First-principles data

optB88-vdW//r²SCAN+rVV10 gives the reaction GaCl3 → GaCl2* + Cl* at a full inhibitor layer of (dimethylamino)trimethylsilane (bound by SiMe3(NMe2) + H* → SiC3H9* + C2H7N; 2.5 per nm²) on amorphous HfO<sub>2</sub> with 6.7×10¹⁴ OH/cm² (1.19 nm² cell) (remark: not checked against measurements; one patch of a glass that a learned potential made) an E<sub>TS</sub> relative to the separated reactants of -0.49 eV, an energy barrier with respect to the adsorbed state of 1.32 eV, a change in transition-state energy on inhibition, inhibited minus uninhibited, most favourable site on each surface of 1.03 eV and a ΔE<sub>r</sub> for forming the adsorbed products from the non-interacting reactants of -0.50 eV.
r²SCAN+rVV10 gives RuO4 adsorbed on clean Cu(100) (1.01 nm² cell) a molecular adsorption energy, E(surface + molecule) − E(surface) − E(molecule) of -3.67 eV.
rev-vdW-DF2//r²SCAN+rVV10 predicts that the reaction RuO4 → RuO3* + O* at a full inhibitor layer of (dimethylamino)dimethyl(octyl)silane (bound by SiMe2(nOct)(NMe2) → SiC12H28N* + ½ H2; 1.1 per nm²), less one molecule per cell, on clean TiN (100) facet (1.78 nm² cell) (remark: not checked against measurements; its electronic state is in doubt; other bonds change too) has a ΔE<sub>r</sub> for forming the adsorbed products from the non-interacting reactants of -7.65 eV.
r²SCAN+rVV10 predicts that the reaction HfCp(NMe2)3 → Hf(C5H5)(NMe2)2* + NMe2* (HfCp(NMe2)3 = (cyclopentadienyl)tris(dimethylamido)hafnium) on O-precovered Ru(0001) (θ = 0.25 ML, hcp hollows, 2×2 structure) (1.01 nm² cell) (remark: this method missed its lab check on barriers; crowded by its periodic images; the adsorbed molecule has a nearly broken bond) has an energy barrier with respect to the adsorbed state of 0.25 eV.